compound & case & method & remark & result \\
\hline
Si vacancy with added 2 H near the interface of pseudomorphic Si0.75Ge0.25 on Si(001) & depth in Si0.75Ge0.25 = 3.4 Å, relative to interface 1 & HSE06 & one site in one model; shallow levels aren't counted & stable charge state q at EF = EV (Si0.75Ge0.25) 0.00 e; q(EF = E_CBM), Si0.75Ge0.25 -1 e \\
α-AlF3 (01-12) surface with one additional AlF3 unit on it & ligand transfer F* + HI → I* + HF, which hands I to the added Al atom (originally bonded to 5 F), 1.92 nm² slab cell & r²SCAN+rVV10 & not checked against measurements & reactant adsorption energy before reaction (negative means binding) -0.84 eV; reaction energy from the separated reactants to the separated products 0.50 eV; reaction energy before product desorption, relative to the separated reactants -0.04 eV; ΔE_des of the gaseous product 0.54 eV \\